Simulation summary

r2SCAN+rVV10 gives the band of the umbrella of CH3 bonded to C (mixed with the bend of CH bonded to two C and Ru; C-C stretch of CH bonded to two C and Ru; 2 modes per cell) at the reacting site before the step O-Ru(EtCp)* + N2H4 → O-Ru(NHNH2)* + EtCpH (earlier: Ru(EtCp)(dmpd) binds at O-H and loses dmpd as Hdmpd; dmpd = 2,4-dimethylpentadienyl) on α-cristobalite SiO2(101) with 4.9 single silanols per nm² (1.6 nm² cell) (remark: such values missed their lab check in r2SCAN+rVV10) a min. harmonic freq. in the band of 1385 1/cm and a harmonic wavenumber of the highest mode in the band of 1397 1/cm.
r2SCAN+rVV10 gives the band of the Ge-H stretch of GeH3 bonded to Ge (mixed with the Si-H stretch of SiH bonded to three Si; 2 modes per cell) at the reacting site after the step Ge2H6(g) → GeH3* + GeH3* (at two bonded surface atoms (bare Ge and bare Ge)) on (110)-oriented silicon with hydrogen surface termination outside the reaction site (1.3 nm² cell) (remark: the product may have lower forms) a min. harmonic freq. in the band of 2154 1/cm and a harmonic wavenumber of the highest mode in the band of 2167 1/cm.
r2SCAN+rVV10 gives the band of the antisymmetric Si-N stretch of NH bonded to two Si (3 modes per cell) at the reacting site before the step N-H* + HfI4 → N-HfI3* + HI on β-Si3N4(0001) with 6.0 NH2 and 6.0 NH per nm² (1.5 nm² cell) (remark: such values missed their lab check in r2SCAN+rVV10; less sure, as it couples to atoms that were held) a min. harmonic freq. in the band of 944 1/cm, a harmonic wavenumber of the highest mode in the band of 957 1/cm, a harmonic vibrational frequency for an electric field normal to the surface of 946 1/cm and a harmonic wavenumber for an electric field parallel to the surface of 951 1/cm.
r2SCAN+rVV10 predicts that the band of the bend of CH bonded to two C and Ru (the 5th highest in wavenumber of 6 such; 7 modes per cell) at the reacting site after the step Ru(EtCp)2 → C14H17Ru* + H* (Ru(EtCp)2 dissociates at a C-H bond of an ethyl's CH3) on Ir(111) + 1/4 ML O (fcc hollows, 2×2) (1.0 nm² cell) (remark: such values missed their lab check in r2SCAN+rVV10; the product may have lower forms) has a min. harmonic freq. in the band of 833 1/cm and a harmonic wavenumber of the highest mode in the band of 930 1/cm.
r2SCAN+rVV10 gives the band of the symmetric C-H stretch of CH3 bonded to In (2 modes per cell) at the reacting site after the step InMe3 → InMe2* + Me* on clean Rh(111) surface (1.0 nm² cell) (remark: such values missed their lab check in r2SCAN+rVV10; the product may have lower forms) a min. harmonic freq. in the band of 3006 1/cm and a harmonic wavenumber of the highest mode in the band of 3017 1/cm.
r2SCAN+rVV10 predicts that the band of the umbrella of CH3 bonded to N (2 modes per cell) at the reacting site after the step SiMe3(NMe2) → SiMe3* + NMe2* on clean Al(111) surface (1.1 nm² cell) (remark: such values missed their lab check in r2SCAN+rVV10; the product may have lower forms) has a min. harmonic freq. in the band of 1415 1/cm and a harmonic wavenumber of the highest mode in the band of 1441 1/cm.
r2SCAN+rVV10 gives the band of the symmetric C-H stretch of CH3 bonded to C (3 modes per cell) at the reacting site before the step O-H* + O-SiH2(NHtBu)* → (O)2SiH2* + tBuNH2 (earlier: SiH2(NHtBu)2 binds at O-H and loses NHtBu as tBuNH2) on OH-terminated amorphous InGaZnO4 (6.9 OH nm⁻²) (1.2 nm² cell) (remark: such values missed their lab check in r2SCAN+rVV10; one small patch, and a learned potential made the glass) a min. harmonic freq. in the band of 2981 1/cm, a harmonic wavenumber of the highest mode in the band of 3021 1/cm, a harmonic vibrational frequency for an electric field normal to the surface of 3014 1/cm and a harmonic wavenumber for an electric field parallel to the surface of 2989 1/cm.
r2SCAN+rVV10 gives the band of the umbrella of CH3 bonded to Si (3 modes per cell) at the reacting site after the step O-H* + SiMe3(NMe2) → O-SiMe3* + HNMe2 on saturated GaAs(110) with one Ga–OH bond per topmost Ga and one As–H bond per topmost As (1.4 nm² cell) (remark: the product may have lower forms) a min. harmonic freq. in the band of 1248 1/cm, a harmonic wavenumber of the highest mode in the band of 1265 1/cm, a harmonic vibrational frequency for an electric field normal to the surface of 1262 1/cm and a harmonic wavenumber for an electric field parallel to the surface of 1254 1/cm.